formula; symmetry; functional; remark; formation enthalpy [eV atom⁻¹]; measured
VMo2S4Te2; P3m1; r2SCAN+D3(BJ); -; -0.75; -
NbOCl2; C2/m; LDA; doubtful: it includes the strain energy of another functional's geometry; -2.21; NbOCl2 (C2): formation enthalpy = -2.006 eV/atom (298 K)
PbSi5Ge6; C222, no. 21; LAK; doubtful: it includes the strain energy of another functional's geometry; 0.13; -
Ni2Nb2Si3Ge; P4mm, no. 99; PBEsol; -; -0.28; -
manganese molybdenum oxide (MnMoO4); P4/nbm, no. 125; r2SCAN; not the ground state; -2.12; MnMoO4 (C2/m): formation enthalpy = -1192 kJ/mol (298 K)
calcium scandium silver germanide (Ca2ScAg4Ge3); P-4m2, no. 115; SCAN; doubtful: it includes the strain energy of another functional's geometry; -0.40; -
Cd3SeTe2; P-3m1, no. 164; r2SCAN; doubtful: it includes the strain energy of another functional's geometry; -0.46; -
CuInSe2; C2/m; PET-OMat-S (machine-learned potential); -; -0.27; CuInSe2 (I-42d): formation enthalpy = -0.52 eV/atom
YSc3BN5; Imm2, no. 44; r2SCAN; -; -1.32; -
AuCu5; P-62m; MS2; doubtful: it includes the strain energy of another functional's geometry; 0.00; -
GeCO4; I-4, no. 82; RPA@r2SCAN; -; -1.40; -
NbMoCr2C2; Pm; PBEsol; -; -0.23; -
calcium zirconium selenide (CaZrSe3); Pnma, no. 62; PBEsol; -; -1.56; -
Mo3WTe2S2Se4; Pm, no. 6; r2SCAN+rVV10; -; -0.64; -
Tl4Ga4Se7Te; P3m1; PET-MAD-S 1.6 (machine-learned potential); doubtful: it includes the strain energy of another functional's geometry; -0.41; -
Au2InBi intermetallic; Pmmm, no. 47; HSE06; -; -0.03; -